{"compound": "ZnO", "space_group": "P63mc", "system": "wurtzite structure, in uniaxial strain normal to (11-20), lateral lattice held", "method": "r²SCAN", "length of the most stretched Zn–O bond at 15% tensile strain [Å]": 2.127, "length of the most stretched Zn–O bond at 18% tensile strain [Å]": 2.175}